First-principles data

r²SCAN+rVV10 run on Br2 I1 Rb1 (space group P21/m) finished: formation energy = -1.1 eV/atom
r²SCAN run on Cl4 K2 Te1 (space group I4/mmm) finished: formation energy = -1.5 eV/atom
r²SCAN run on Bi1 Li2 Mg1 (space group Fm-3m) finished: formation energy = -0.4 eV/atom
r²SCAN+rVV10 run on Ir3 Te4 (space group C2/m) finished: formation energy = -0.2 eV/atom
r²SCAN run on Ce1 Hf2 O6 (space group Pca21) finished: formation energy = -3.7 eV/atom
r²SCAN+D4 run on Li2BrCl (space group R-3m) finished: formation energy = -1.9 eV/atom
r²SCAN+rVV10 run on Ag2 Fe1 Ga1 S4 (space group I-4) finished: formation energy = -0.5 eV/atom
r²SCAN run on Cu6 S4 Tl1 (space group I4/mmm) finished: formation energy = -0.3 eV/atom
r²SCAN+rVV10 run on Ag3 B1 H4 K2 (space group P3m1) finished: formation energy = -0.2 eV/atom
r²SCAN run on Bi2 Sn1 Te2 (space group R-3m) finished: formation energy = -0.1 eV/atom
HSE run on Ca1 Ge1 Sr1 (space group Pnma) finished: formation energy = -0.7 eV/atom
r²SCAN+rVV10 run on As1 Ba1 Na1 (space group P-62m) finished: formation energy = -1.1 eV/atom
r²SCAN+U run on SrCrF6 (space group P-1) finished: formation energy = -3.3 eV/atom
r²SCAN+rVV10 run on RaAuH2 (space group I4/mcm) finished: formation energy = -0.4 eV/atom
GGA-PBEsol run on Cd1 Rb1 Sc1 Te3 (space group Cmcm) finished: formation energy = -0.9 eV/atom
r²SCAN run on Cu3 Li1 Te2 (space group I-42d) finished: formation energy = -0.2 eV/atom
r²SCAN+rVV10 run on As1 Ba1 Bi1 Cd1 (space group I4/mmm) finished: formation energy = -0.8 eV/atom
r²SCAN+rVV10 run on Cs2(HF2)Br (space group P4/mmm) finished: formation energy = -2.3 eV/atom
r²SCAN run on O4 Sn1 W1 (space group Cc) finished: formation energy = -2.0 eV/atom [expt.: O4 Sn1 W1 (phase not stated): formation enthalpy -1163 kJ/mol (298 K)]
GGA-PBE run on Au2 Ba1 Bi2 (space group P21/m) finished: formation energy = -0.5 eV/atom
r²SCAN+rVV10 run on Al1 Na1 S4 Sn1 (space group I-4) finished: formation energy = -1.0 eV/atom
r²SCAN run on SrCu4As2 (space group R-3m) finished: formation energy = -0.4 eV/atom
r²SCAN+rVV10 run on Al2 La1 Si2 (space group P-3m1) finished: formation energy = -0.5 eV/atom
r²SCAN run on B1 C1 F1 Y4 (space group R-3m) finished: formation energy = -1.1 eV/atom
GGA-PBEsol run on Ge1 Na3 Ni1 Sr1 (space group P4/nmm) finished: formation energy = -0.3 eV/atom
GGA-PBEsol run on CaCuH3 (space group Pm-3m) finished: formation energy = -0.4 eV/atom
r²SCAN run on Ra2SrHf3O9 (space group Fmmm) finished: formation energy = -3.6 eV/atom
r²SCAN+rVV10 run on α-ZrNCl (space group Pmmn) finished: formation energy = -2.1 eV/atom
r²SCAN run on Li2AgAl2 (space group R-3m) finished: formation energy = -0.2 eV/atom
r²SCAN+rVV10 run on CsTl2VO4 (space group I-42m) finished: formation energy = -1.9 eV/atom
r²SCAN run on Br2 Li1 O4 Sb3 (space group Amm2) finished: formation energy = -1.4 eV/atom
r²SCAN run on H1 Ta1 (space group P4/nmm) finished: formation energy = -0.2 eV/atom